SevenNet-l3i5 (machine-learned potential) run on La5P4As (Immm) finished: Voigt–Reuss–Hill shear modulus = 36.79 GPa, Hill-averaged Young's modulus = 94.37 GPa, Poisson's ratio νH in the Hill approximation = 0.283, longitudinal wave speed cL in a polycrystal = 4.789 km s⁻¹, shear sound speed (polycrystalline) = 2.636 km s⁻¹, Debye temperature ΘD from the average sound velocity = 288.0 K